Within PET-MAD-S 1.6+D3(BJ) (machine-learned potential), the AlInSbAs (112̄0) surface in P3m1, No. 156 (film 4.3 angstroms in thickness) is found to have a surface energy γ of 0.59 J m-2.
Within PET-MAD-S 1.6+D3(BJ) (machine-learned potential), the radium fluoride (110) surface in Fm3̄m, No. 225 (film 11.2 angstroms in thickness) is found to have a surface energy γ of 0.56 J m-2.
Within HSE06, the (110) surface of Sr4Cu2Al3 in C2/m (7.8 Å film) (remark: doubtful: it includes the strain energy of another functional's geometry) is found to have a surface energy γ of 0.62 J m-2.
Within LDA, the Ga₂MnMg₆ (101̄0) surface in P6̄2m, No. 189 (film 6.9 angstroms in thickness) (remark: not the ground state; doubtful: it includes the strain energy of another functional's geometry) is found to have a surface energy γ of 0.89 J m-2.
Within r2SCAN+D3(BJ), the Zn₃SSeTe (100) surface in Imm2, No. 44 (film 4.0 angstroms in thickness) is found to have a surface energy γ of 0.44 J m-2.
the InZnAsSe (112̄0) surface in R3m, No. 160 (film 8.3 angstroms in thickness) was studied in PET-MAD-S 1.6+D3(BJ) (machine-learned potential), where its surface energy γ equals 0.60 J m-2.
the Pd₃S (100) surface in Cmcm, No. 63 (film 3.7 angstroms in thickness) was studied in HSE06 (remark: doubtful: it includes the strain energy of another functional's geometry), where its surface energy γ equals 1.28 J m-2.
the PtRuO₄ (010) surface in P2₁/c, No. 14 (film 4.5 angstroms in thickness) was studied in MACE-MPA-0 (machine-learned potential), where its surface energy γ equals 1.19 J m-2.
the Pt₂Te (0001) surface in P6₃/mmc, No. 194 (film 4.3 angstroms in thickness) was studied in r2SCAN, where its surface energy γ equals 2.08 J m-2.
Within PBEsol, the ZnCo₂Si (110) surface in P4/mmm, No. 123 (film 7.6 angstroms in thickness) is found to have a surface energy γ of 2.20 J m-2.
Within MACE-MPA-0 (machine-learned potential), the Y₄SiAs₂Se (100) surface in I4̄m2, No. 119 (film 5.7 angstroms in thickness) is found to have a surface energy γ of 0.75 J m-2.
the SnPb₂Se₃ (100) surface in Cmmm, No. 65 (film 9.1 angstroms in thickness) was studied in optB86b-vdW (remark: doubtful: it includes the strain energy of another functional's geometry), where its surface energy γ equals 0.37 J m-2.
the AgPd₂Sc₄ (0001) surface in R3̄m, No. 166 (film 14.8 angstroms in thickness) was studied in PET-OMat-S (machine-learned potential), where its surface energy γ equals 0.86 J m-2.
Within r2SCAN, the In₂F₃ (110) surface in C2/m, No. 12 (film 8.2 angstroms in thickness) is found to have a surface energy γ of 0.24 J m-2.
the fcc palladium (311) surface (film 8.2 angstroms in thickness) was studied in PBEsol, where its surface energy γ equals 1.99 J m-2. Experimentally, Pd (fcc, Fm-3m) has a mean surface energy of 2.1 J/m².
the Al₂MnCr (110) surface in P4mm, No. 99 (film 6.1 angstroms in thickness) was studied in HSE06 (remark: doubtful: it includes the strain energy of another functional's geometry), where its surface energy γ equals 1.92 J m-2.